Simulation summary

formula	symmetry	case	method	remark	result
MgO₃Pb	R3c, #161	at 5 GPa	r2SCAN	-	mean atomic volume 12 Å3/atom
BAlAsBi	P3m1	-	PBE+D4	without LO-TO splitting	ω_max(Γ) 589 1/cm